When hexagonal Ti3Mn3Sn2 (P-6m2) is calculated with revTPSS (remark: doubtful: it includes the strain energy of another functional's geometry), the formation energy per atom is -0.15 eV atom⁻¹. When trigonal AuInBr4 (P3m1) is calculated with r²SCAN+D4 (remark: doubtful: it includes the strain energy of another functional's geometry), the formation energy per atom is -0.54 eV atom⁻¹.